formation of [WO(C₄H₄O₆)(OH)₂(H₂O)] from [WO₂(OH)₂(H₂O)₂] and C₄H₆O₆ in aqueous solution with release of 2 H₂O, ligand, in any protonation state: L-tartrate / LC-ωPBE-D3(BJ)/SMD//B3LYP-D4 with no outer waters (remark: not checked against measurements, and ωB97M-V/SMD's mean absolute error on binding constants is 8.1 log units) / decimal logarithm of the equilibrium constant K at 25 °C 5.4
formation of [WO(C₆H₄O₂)(OH)₂(H₂O)] from [WO₂(OH)₂(H₂O)₂] and C₆H₆O₂ in aqueous solution with release of 2 H₂O, ligand, in any protonation state: catecholate / ωB97M-V/SMD//B3LYP-D4 with 12 explicit outer waters (remark: not checked against measurements, and ωB97M-V/SMD's mean absolute error on binding constants is 1.8 log units) / decimal logarithm of the equilibrium constant K at 25 °C 3.6 / standard-state reaction Gibbs free energy (25 °C) -20.4 kJ mol⁻¹
[Hf(OH)₆]²⁻ + C₂H₄O₂ ⇌ [Hf(C₂H₃O₂)(OH)₅]²⁻ + H₂O in water, ligand, in any protonation state: acetate / PBE0-D3(BJ)/SMD//B3LYP-D4 with 12 explicit outer waters (remark: not checked against measurements, and ωB97M-V/SMD's mean absolute error on binding constants is 1.8 log units; a structure keeps a stray imaginary mode) / decimal logarithm of the equilibrium constant K at 25 °C 5.1
complexation equilibrium [AsCl(OH)₂] + H⁺ + Cl⁻ ⇌ [AsCl₂(OH)] + H₂O in aqueous medium / PBE0-D3(BJ)/SMD//B3LYP-D4 with 12 explicit outer waters (remark: not checked against measurements, and ωB97M-V/SMD's mean absolute error on binding constants is 1.8 log units) / decimal logarithm of the equilibrium constant K at 25 °C -6.3
[MoO₂(OH)₂(H₂O)](aq) + C₃H₆O₃(aq) = [MoO₂(C₃H₅O₃)(OH)(H₂O)](aq) + H₂O, ligand, in any protonation state: L-lactate / LC-ωPBE-D3(BJ)/SMD//B3LYP-D4 with no outer waters (remark: not checked against measurements, and ωB97M-V/SMD's mean absolute error on binding constants is 8.1 log units) / decimal logarithm of the equilibrium constant K at 25 °C 1.7
ligand-exchange equilibrium [SiO(OH)₃]⁻ + C₂H₂O₄ ⇌ [Si(C₂O₄)(OH)₃]⁻ + H₂O in water, ligand, in any protonation state: oxalate / r2SCAN-D4/SMD//B3LYP-D4 with no outer waters (remark: not checked against measurements, and ωB97M-V/SMD's mean absolute error on binding constants is 8.1 log units) / decimal logarithm of the equilibrium constant K at 25 °C 12.2
[Sn(HO₂)(OH)₅]²⁻ + H₂O₂ ⇌ [Sn(HO₂)₂(OH)₄]²⁻ + H₂O in water, ligand, in any protonation state: peroxide / ωB97M-V/SMD//B3LYP-D4 with no outer waters (remark: not checked against measurements, and ωB97M-V/SMD's mean absolute error on binding constants is 8.1 log units) / decimal logarithm of the equilibrium constant K at 25 °C 1.8 / standard-state reaction Gibbs free energy (25 °C) -10.2 kJ mol⁻¹
aqueous complexation reaction [Ge(OH)₆]²⁻ + H₃PO₄ = [Ge(HPO₄)(OH)₄]²⁻ + 2 H₂O, ligand, in any protonation state: phosphate / r2SCAN-D4/SMD//B3LYP-D4 with 12 explicit outer waters (remark: not checked against measurements, and ωB97M-V/SMD's mean absolute error on binding constants is 1.8 log units) / decimal logarithm of the equilibrium constant K at 25 °C 5.3
formation of [Ti(C₆H₄O₂)(OH)₂(H₂O)₂] from [Ti(OH)₄(H₂O)₂] and C₆H₆O₂ in aqueous solution with release of 2 H₂O, ligand, in any protonation state: catecholate / LC-ωPBE-D3(BJ)/SMD//B3LYP-D4 with no outer waters (remark: not checked against measurements, and ωB97M-V/SMD's mean absolute error on binding constants is 8.1 log units) / decimal logarithm of the equilibrium constant K at 25 °C 7.0
complexation reaction [MoO₂(OH)₂(H₂O)] + H₄SiO₄ → [MoO₂(H₃SiO₄)(OH)(H₂O)₂] in water, ligand, in any protonation state: silicate / ωB97M-V/C-PCM//B3LYP-D4 with no outer waters (remark: not checked against measurements, and ωB97M-V/SMD's mean absolute error on binding constants is 8.1 log units) / decimal logarithm of the equilibrium constant K at 25 °C 1.3
[Hf(OH)₄(H₂O)₂](aq) + C₂H₄O₃(aq) = [Hf(C₂H₂O₃)(OH)₂(H₂O)₃](aq) + H₂O, ligand, in any protonation state: glycolate / ωB97M-V/SMD//B3LYP-D4 with 12 explicit outer waters plus a DLPNO-CCSD(T) correction found without them (remark: not checked against measurements, and ωB97M-V/SMD's mean absolute error on binding constants is 1.8 log units) / decimal logarithm of the equilibrium constant K at 25 °C 8.4
the aqueous equilibrium [Sb(HO2)2(OH)4]⁻ + H2O2 ⇌ [Sb(HO2)3(OH)3]⁻ + H2O, ligand, in any protonation state: peroxide / r2SCAN-D4/SMD//B3LYP-D4 with no outer waters (remark: not checked against measurements, and ωB97M-V/SMD's mean absolute error on binding constants is 8.1 log units) / decimal logarithm of the equilibrium constant K at 25 °C -1.0
ligand-exchange equilibrium [MoO₂(HPO₄)(OH)(H₂O)₂]⁻ + H₃PO₄ ⇌ [MoO₂(H₂PO₄)₂(OH)(H₂O)]⁻ + H₂O in water, ligand, in any protonation state: phosphate / PBE0-D3(BJ)/SMD//B3LYP-D4 with no outer waters (remark: not checked against measurements, and ωB97M-V/SMD's mean absolute error on binding constants is 8.1 log units) / decimal logarithm of the equilibrium constant K at 25 °C 5.4
[TiF₃(OH)(H₂O)₂](aq) + HF(aq) = [TiF₄(H₂O)₂](aq) + H₂O / ωB97M-V/SMD//B3LYP-D4 with 12 explicit outer waters plus a DLPNO-CCSD(T) correction found without them (remark: not checked against measurements, and ωB97M-V/SMD's mean absolute error on binding constants is 1.8 log units) / decimal logarithm of the equilibrium constant K at 25 °C 5.0
aqueous equilibrium [AsO2(OH)2]⁻ + H3PO4 ⇌ [As(HPO4)(OH)4]⁻, ligand, in any protonation state: phosphate / PBE0-D3(BJ)/SMD//B3LYP-D4 with 12 explicit outer waters (remark: not checked against measurements, and ωB97M-V/SMD's mean absolute error on binding constants is 1.8 log units) / decimal logarithm of the equilibrium constant K at 25 °C -8.7
ligand-exchange equilibrium [SiO(OH)₃]⁻ + C₂H₆O₂ ⇌ [SiO(C₂H₅O₂)(OH)₂]⁻ + H₂O in water, ligand, in any protonation state: ethylene glycol / ωB97M-V/C-PCM//B3LYP-D4 with no outer waters (remark: not checked against measurements, and ωB97M-V/SMD's mean absolute error on binding constants is 8.1 log units) / decimal logarithm of the equilibrium constant K at 25 °C 1.5
formation of [Zr(C₂H₅O₂)(OH)₃(H₂O)] from [Zr(OH)₄(H₂O)₂] and C₂H₆O₂ in aqueous solution with release of 2 H₂O, ligand, in any protonation state: ethylene glycol / ωB97M-V/C-PCM//B3LYP-D4 with no outer waters (remark: not checked against measurements, and ωB97M-V/SMD's mean absolute error on binding constants is 8.1 log units) / decimal logarithm of the equilibrium constant K at 25 °C 0.8
the aqueous equilibrium [Hf(OH)4(H2O)2] + C3H6O3 ⇌ [Hf(C3H4O3)(OH)2(H2O)3] + H2O, ligand, in any protonation state: L-lactate / DLPNO-CCSD(T)/CBS//B3LYP-D4 plus ωB97M-V/SMD solvation with no outer waters (remark: not checked against measurements, and ωB97M-V/SMD's mean absolute error on binding constants is 8.1 log units) / decimal logarithm of the equilibrium constant K at 25 °C 5.2
formation of [Ta(C₅H₇O₂)(OH)₄] from [TaO(OH)₃(H₂O)₂] and C₅H₈O₂ in aqueous solution with release of 2 H₂O, ligand, in any protonation state: acetylacetonate / ωB97M-V/C-PCM//B3LYP-D4 with no outer waters (remark: not checked against measurements, and ωB97M-V/SMD's mean absolute error on binding constants is 8.1 log units) / decimal logarithm of the equilibrium constant K at 25 °C 10.9
the aqueous equilibrium [TaO(OH)3(H2O)2] + C4H4O4 ⇌ [Ta(C4H2O4)(OH)3(H2O)] + 2 H2O, ligand, in any protonation state: maleate / DLPNO-CCSD(T)/CBS//B3LYP-D4 plus ωB97M-V/SMD solvation with no outer waters (remark: not checked against measurements, and ωB97M-V/SMD's mean absolute error on binding constants is 8.1 log units) / decimal logarithm of the equilibrium constant K at 25 °C 3.0
aqueous equilibrium [GeCl3(OH)2]⁻ + Cl⁻ + H⁺ ⇌ [GeCl4(OH)(H2O)]⁻ / ωB97M-V/SMD//B3LYP-D4 with 12 explicit outer waters (remark: not checked against measurements, and ωB97M-V/SMD's mean absolute error on binding constants is 1.8 log units) / decimal logarithm of the equilibrium constant K at 25 °C -3.9 / standard-state reaction Gibbs free energy (25 °C) 22.1 kJ mol⁻¹
Ta(SO₄)(OH)₃(H₂O)₂(aq) + H⁺ + HSO₄⁻ = Ta(SO₄)₂(OH)(H₂O)₃(aq) + H₂O, ligand, in any protonation state: sulfate / r2SCAN-D4/SMD//B3LYP-D4 with 12 explicit outer waters (remark: not checked against measurements, and ωB97M-V/SMD's mean absolute error on binding constants is 1.8 log units) / decimal logarithm of the equilibrium constant K at 25 °C -5.6
the aqueous equilibrium [CrO2(OH)2] + Cl⁻ + H⁺ ⇌ [CrO2Cl(OH)] + H2O / r2SCAN-D4/SMD//B3LYP-D4 with no outer waters and a literature proton hydration energy (remark: not checked against measurements, and ωB97M-V/SMD's mean absolute error on binding constants is 8.1 log units) / decimal logarithm of the equilibrium constant K at 25 °C 3.3
[SiO₂(OH)₂]²⁻ + C₃H₆O₃ ⇌ [SiO(C₃H₄O₃)(OH)₂]²⁻ + H₂O in water, ligand, in any protonation state: L-lactate / ωB97M-V/C-PCM//B3LYP-D4 with no outer waters (remark: not checked against measurements, and ωB97M-V/SMD's mean absolute error on binding constants is 8.1 log units) / decimal logarithm of the equilibrium constant K at 25 °C 17.9